First-principles data

protonolysis reaction RuH(O)F3(g) + H2(g) → RuH2(O)F2(g) + HF(g) / ωB97X-D3(BJ) (remark: a species has a lower, rearranged form) / r_Ru–H (new bond in product 1) 1.57 Å / Mayer bond order of the new Ru-H bond in the first product 0.88 / Hirshfeld charge of Ru in the first product 0.75 e
ligand-exchange reaction (cod)Ru(CH2CHCH2)2 + BH3 → (cod)RuH(CH2CHCH2) + BH2CH2CHCH2 in the gas phase, cod: 1,5-cyclooctadiene / ωB97X-D3(BJ) / r_Ru–H (new bond in product 1) 1.53 Å / Mayer bond order of the new Ru-H bond in the first product 0.92 / Hirshfeld charge of Ru in the first product 0.35 e / r(B–C) for the bond formed in the second product 1.57 Å / Mayer bond order of the second product's new boron–carbon bond 1.07 / q_Hirshfeld(B) in product 2 0.10 e